Computed values

[r²SCAN] LiBF4 (P3121): mean Bader charge (Li) = 0.92 e, mean Bader charge (B) = 2.52 e, mean Bader charge (F) = -0.86 e
[r²SCAN] Al2VNb (I4/mmm): mean Bader charge (Nb) = -0.24 e, mean Bader charge (V) = 0.43 e, mean Bader charge (Al) = -0.10 e
[r²SCAN] YAuSi (Pmmm): mean Bader charge (Y) = 1.81 e, mean Bader charge (Au) = -1.49 e, mean Bader charge (Si) = -0.32 e
[r²SCAN] Y2Ni5Ga4 (Fmmm): mean Bader charge (Y) = 1.74 e, mean Bader charge (Ni) = -0.61 e, mean Bader charge (Ga) = -0.10 e